Calculated properties

a Si dangling bond (backed by three N) with Sb in place of the Si near the interface of Si3N4 on the polar faces of GaN, 5.1 Å into the amorphous Si3N4 from interface 2, the N face, (000-1), of GaN against Si3N4 by HSE06 (remark: one site in one model; this method missed its lab check) -> isotropic HFCC (121Sb) of the atom with the largest spin population, charge state -1 -161.5 MHz
solid Cu4Ni2(dmae)4(acac)2(OH)2Cl4, P21/c molecular crystal with 2 formula units in the primitive unit cell by rev-vdW-DF2 (remark: the crystal's electronic state is unsure) -> ρ_calc 1.700 g/cm^3, lattice constant along the unique axis 10.611 Å
amorphous GaZnO_x (Ga/Zn = 1/1), O atom (bonded to 3 Ga; 2.94 Å from the defect) at interstitial H (charge +1; as a hydroxyl; nearest metals Zn at 2.3 Å, Ga at 2.6 Å, Ga at 2.6 Å, Zn at 2.6 Å and Zn at 2.7 Å) by r²SCAN (remark: such values missed their lab check; a learned potential made the glass) -> ¹⁷O C_Q 5.49 MHz, η (EFG) 0.22
2,2,6,6-tetramethyl-3,5-heptanedione (enol) adsorbed on hydroxylated anatase TiO2(001), with 4.7 terminal OH per nm², non-dissociative adsorption, θ = 0.39 nm⁻² by r2SCAN+rVV10 (remark: the real surface's reconstruction is left out) -> deformation energy of the surface 0.10 eV, adsorbate distortion energy 0.07 eV, interaction energy of adsorbate and substrate frozen in their adsorbed geometries -1.29 eV, E_ads,nl (nonlocal dispersion part of the adsorption energy) -0.53 eV
reaction Ir(C2H4)2(acac)* → Ir(C2H4)2* + acac* on Ir(211) precovered with 6.6 CH3 per nm², 1.82 nm² cell, acac: acetylacetonate by rev-vdW-DF2 (remark: this method missed its lab check on clean surfaces' barriers; the barrier may be far too high, as the path may not begin at the reactant's lowest pose; any barrier to entering the layer is left out; DFT didn't follow the whole path) -> transition-state energy referenced to the vapor-phase reactant 0.07 eV
rock salt AlN with Si on 8.33% of the cation sites and C on 8.33% of the anion sites, stress-free, one quasi-random Al44Si4C4N44 cell by HSE06 on r2SCAN+rVV10 geometries (remark: not checked against measurements) -> VBM position with the wurtzite VBM as zero, anion-aligned 0.53 eV, shift of the conduction band minimum from its wurtzite-phase value, referenced to the anions 0.06 eV
amorphous mixed oxide of indium, gallium and zinc in the atomic proportions 3:2:1, O atom (bonded to 1 In, 1 Ga and 2 Zn at 1.83 to 2.21 Å), undefected host, quenched structure no. 8 by r²SCAN (remark: such values missed their lab check; a learned potential made the glass) -> ¹⁷O C_Q -4.08 MHz, η (EFG) 0.19
Al3Ir (P63/mmc), free-standing 0.39 nm thick (0001) film, 3 atomic layers, both faces Al-terminated and cut 1.32 Å above the next Al/Ir layer by PBEsol on rescaled r2SCAN geometries (remark: this method missed its lab check on elements' work functions; run without spin, though it may be magnetic) -> workfunction ϕ 3.47 eV
wurtzite AlN co-doped with Ca (16.7% of cation sites) and Zr (16.7% of cation sites), (0001) layer under equibiaxial strain of -3%, one Al₃₂Ca₈Zr₈N₄₈ special quasi-random cell, domain-wall-free polarity inversion through the h-BN-like layered structure by LDA (remark: not checked against measurements; the saddle didn't fully converge) -> energy barrier to polarisation reversal, ΔE_b 439.8 meV per formula unit
a shorted capacitor of polar (Pca21) Hf0.5Zr0.5O2 (001) between W(110) electrodes, 8 cation planes thick, ordered alloy, bcc W strained to fit the film, abrupt single-domain model, polarization counted from cubic fluorite, with Sr in place of all the outermost cations and 1 O removed for each outermost cation at its top interface, at the top electrode by r2SCAN+rVV10 (remark: this method missed its lab check; includes any change in the interface's bonding) -> ΔΦ_B for electrons (P away from electrode − P toward electrode) -1.53 eV, λ_eff -0.102 Å
(0001)-oriented α-Al₂O₃ with a hydroxylated surface (15.3 bridging OH sites/nm²), band of the antisymmetric Mo-F stretch of F bonded to Mo (mixed with the Mo-O stretch of OH bonded to Mo; the higher in wavenumber of 2 such; one mode per cell) at the reacting site after the step O-MoF5* + H2O → O-MoF4(OH)* + HF (earlier: MoF6 binds at O-H and loses F as HF), in-plane cell area of 1.4 nm² by PBEsol (remark: such values missed their lab check in r2SCAN+rVV10; the product may have lower forms; less sure, as it couples to atoms that were held) -> harmonic wavenumber 669 1/cm
the second intermediate in the aqueous cleavage of the Si-O bond of Si(CH2CH2CF3)(OH)2-OSiH3 (a cluster model of a low-k film or a silane's monolayer) by HF with H3O⁺, 3 further explicit waters, etchant at 1 mol/L, its parts already together, associative path; at this point: adduct by ωB97M-V/SMD//B3LYP-D4 -> bond order (Wiberg) of the Si–O linkage to the departing fragment 0.37, IAO-derived charge of the silicon center 1.85 e, leaving O atom charge (IAO) -0.86 e, Wiberg bond order (WBO) of the new silicon–fluorine bond 0.53